Simulation summary

| Crystal | Case | Theory | Remark | Result |
|---|---|---|---|---|
| the aqueous cleavage of the Si-C bond of Si(OH)3-CH2OH (a cluster model of a low-k film, as made or after a plasma) by HF2⁻ | 3 further explicit waters, etchant at 1 mol/L, associative path | LC-ωPBE-D3(BJ)/SMD//B3LYP-D4 | this method missed its lab check | Gibbs energy of the reactant complex relative to the separated reactants (25 °C) 23.2 kJ/mol; Gibbs energy of the first transition state relative to the separated reactants (Si-F forms, 25 °C) 52.6 kJ/mol; Gibbs energy of the intermediate relative to the separated reactants (adduct, 25 °C) 28.6 kJ/mol; Gibbs energy of the second transition state relative to the separated reactants (Si-C breaks and H transfer, 25 °C) 146.1 kJ/mol; Gibbs energy of the product complex relative to the separated reactants (25 °C) -101.8 kJ/mol |
| aqueous cleavage of the Si-O bond of Si(OSiH3)2(CH3)-OSiH3 (a cluster model of a low-k organosilicate) by HO2⁻ (keeping its O-O bond) | 1 M etchant, 3 more waters treated explicitly, associative channel | ωB97M-V/C-PCM//B3LYP-D4 | this method missed its lab check | Gibbs energy of the reactant complex relative to the separated reactants (25 °C) 32.2 kJ/mol; Gibbs energy of the first transition state relative to the separated reactants (Si-O forms, 25 °C) 47.4 kJ/mol; Gibbs energy of the intermediate relative to the separated reactants (adduct, 25 °C) 15.4 kJ/mol; Gibbs energy of the second transition state relative to the separated reactants (Si-O breaks, 25 °C) 51.5 kJ/mol; Gibbs energy of the product complex relative to the separated reactants (25 °C) 16.5 kJ/mol |
| the aqueous cleavage of the Si-O bond of Si(OSiH3)(OH)2-OSiH3 (a cluster model of SiO2) by HF with HCl | 3 further explicit waters, etchant at 1 mol/L, its parts already together, associative path | LC-ωPBE-D3(BJ)/SMD//B3LYP-D4 | this method missed its lab check | Gibbs energy of the reactant complex relative to the separated reactants (25 °C) 15.7 kJ/mol; Gibbs energy of the first transition state relative to the separated reactants (Si-F forms and 3 H transfers, 25 °C) 64.2 kJ/mol; Gibbs energy of the first intermediate relative to the separated reactants (adduct, 25 °C) 28.7 kJ/mol; Gibbs energy of the second intermediate relative to the separated reactants (adduct, 25 °C) 42.1 kJ/mol; Gibbs energy of the third intermediate relative to the separated reactants (adduct, 25 °C) 40.4 kJ/mol; Gibbs energy of the fourth transition state relative to the separated reactants (Si-O breaks, 25 °C) 43.8 kJ/mol |
| the aqueous cleavage of the Si-N bond of Si(OSiH3)2(NH2)-NHSiH3 (a cluster model of silicon oxynitride) by HF | 3 further explicit waters, etchant at 1 mol/L, associative path | ωB97M-V/SMD//B3LYP-D4 | this method missed its lab check | Gibbs energy of the reactant complex relative to the separated reactants (25 °C) 16.6 kJ/mol; Gibbs energy of the first transition state relative to the separated reactants (Si-F forms, 25 °C) 23.7 kJ/mol; Gibbs energy of the first intermediate relative to the separated reactants (adduct, 25 °C) -30.6 kJ/mol; Gibbs energy of the second transition state relative to the separated reactants (Si-O forms, 25 °C) 11.9 kJ/mol; Gibbs energy of the second intermediate relative to the separated reactants (adduct, 25 °C) 4.5 kJ/mol; Gibbs energy of the third transition state relative to the separated reactants (2 H transfers, 25 °C) 26.0 kJ/mol |
| aqueous oxidation of the Si-H bond of Si(BH3⁻)(SiH3)(OH)-H (a cluster model of silicon with boron) by peracetic acid | single-step oxidation in 1 M etchant, 3 extra water molecules treated explicitly | r²SCAN-D4/SMD//B3LYP-D4 | this method missed its lab check | Gibbs energy of the reactant complex relative to the separated reactants (25 °C) 17.6 kJ/mol; Gibbs energy of the transition state relative to the separated reactants (Si-O forms, H-O forms, Si-H breaks and O-O breaks, 25 °C) 45.9 kJ/mol; Gibbs energy of the product complex relative to the separated reactants (25 °C) -419.3 kJ/mol |
| cleavage of the Si–C bond in Si(OSiH3)3-CH3, a molecular model of low-k organosilicate glass, by aqueous HF + H3O⁺ | microsolvated by 3 additional H2O, c(preassociated etchant) = 1 mol/L, associative path | r²SCAN-D4/SMD//B3LYP-D4 | this method missed its lab check | Gibbs energy of the reactant complex relative to the separated reactants (25 °C) 33.5 kJ/mol; Gibbs energy of the first transition state relative to the separated reactants (Si-F forms and H transfer, 25 °C) 93.2 kJ/mol; Gibbs energy of the intermediate relative to the separated reactants (adduct, 25 °C) 79.2 kJ/mol; Gibbs energy of the second transition state relative to the separated reactants (Si-C breaks and H transfer, 25 °C) 164.0 kJ/mol; Gibbs energy of the product complex relative to the separated reactants (25 °C) -71.5 kJ/mol |
| aqueous Si-Si cleavage reaction between HF and the SiHF2-SiH3 cluster model of silicon | 1 M etchant, 3 more waters treated explicitly, associative channel | r²SCAN-D4/SMD//B3LYP-D4 | this method missed its lab check | Gibbs energy of the reactant complex relative to the separated reactants (25 °C) 22.3 kJ/mol; Gibbs energy of the first transition state relative to the separated reactants (Si-F forms and 2 H transfers, 25 °C) 22.7 kJ/mol; Gibbs energy of the intermediate relative to the separated reactants (adduct, 25 °C) 8.8 kJ/mol; Gibbs energy of the second transition state relative to the separated reactants (Si-Si breaks and H transfer, 25 °C) 69.1 kJ/mol; Gibbs energy of the product complex relative to the separated reactants (25 °C) -100.6 kJ/mol |
| aqueous cleavage of the Si-O bond of Si(CH2NH2)(OH)2-OSiH3 (a cluster model of a low-k film or a silane's monolayer) by acid hydrolysis with H3O⁺ | 1 M etchant, 3 more waters treated explicitly, associative channel | PBE0-D3(BJ)/SMD//B3LYP-D4 | this method missed its lab check | Gibbs energy of the reactant complex relative to the separated reactants (25 °C) -65.1 kJ/mol; Gibbs energy of the intermediate relative to the separated reactants (adduct, 25 °C) 3.9 kJ/mol; Gibbs energy of the product complex relative to the separated reactants (25 °C) -52.0 kJ/mol |
| aqueous Si-Si cleavage reaction between NH3 and the Si(OH)3-SiH3 cluster model of silicon | 1 M etchant, 3 more waters treated explicitly, associative channel | DLPNO-CCSD(T)/CBS//B3LYP-D4 plus ωB97M-V/SMD solvation | this method missed its lab check | Gibbs energy of the reactant complex relative to the separated reactants (25 °C) 13.3 kJ/mol; Gibbs energy of the first transition state relative to the separated reactants (Si-N forms, 25 °C) 53.3 kJ/mol; Gibbs energy of the first intermediate relative to the separated reactants (adduct, 25 °C) 49.3 kJ/mol; Gibbs energy of the second transition state relative to the separated reactants (Si-Si breaks, 25 °C) 107.5 kJ/mol; Gibbs energy of the second intermediate relative to the separated reactants (with the bond broken and a new group on the center, 25 °C) 85.3 kJ/mol; Gibbs energy of the third transition state relative to the separated reactants (H transfer, 25 °C) 87.7 kJ/mol |
| H3O⁺-mediated hydrolysis of the Si–C bond of the SiC or SiCO model cluster Si(OH)3-C(SiH3)3 in water | 1 M etchant, 3 more waters treated explicitly, associative channel | LC-ωPBE-D3(BJ)/SMD//B3LYP-D4 | this method missed its lab check; probably too high, as the hydronium must stay beside the bond | Gibbs energy of the reactant complex relative to the separated reactants (25 °C) 31.3 kJ/mol; Gibbs energy of the first transition state relative to the separated reactants (Si-O forms, 25 °C) 97.7 kJ/mol; Gibbs energy of the second transition state relative to the separated reactants (Si-C breaks and 3 H transfers, 25 °C) 186.9 kJ/mol; Gibbs energy of the product complex relative to the separated reactants (25 °C) -27.1 kJ/mol |
| H3PO4-assisted hydrolysis of the Si–N bond in the SiCN cluster model Si(CH3)2(NH2)-NHSiH3 in aqueous solution | 1 M etchant, 3 more waters treated explicitly, associative channel | ωB97M-V/SMD//B3LYP-D4 | this method missed its lab check | Gibbs energy of the reactant complex relative to the separated reactants (25 °C) -17.4 kJ/mol; Gibbs energy of the first transition state relative to the separated reactants (Si-O forms, 25 °C) 17.1 kJ/mol; Gibbs energy of the first intermediate relative to the separated reactants (adduct, 25 °C) 5.5 kJ/mol; Gibbs energy of the second transition state relative to the separated reactants (2 H transfers, 25 °C) 26.6 kJ/mol; Gibbs energy of the second intermediate relative to the separated reactants (adduct, 25 °C) -30.7 kJ/mol; Gibbs energy of the third transition state relative to the separated reactants (Si-N breaks, 25 °C) -20.4 kJ/mol |
| the aqueous cleavage of the Ge-Ge bond of GeH2(GeH3)-GeH3 (a cluster model of germanium) by OH⁻ with N(CH3)4⁺ | 3 further explicit waters, etchant at 1 mol/L, its parts already together, direct path with no adduct | ωB97M-V/C-PCM//B3LYP-D4 | this method missed its lab check | Gibbs energy of the reactant complex relative to the separated reactants (25 °C) 36.4 kJ/mol; Gibbs energy of the intermediate relative to the separated reactants (with the bond broken and a new group on the center, 25 °C) 72.7 kJ/mol; Gibbs energy of the second transition state relative to the separated reactants (H transfer, 25 °C) 94.0 kJ/mol; Gibbs energy of the product complex relative to the separated reactants (25 °C) 36.0 kJ/mol |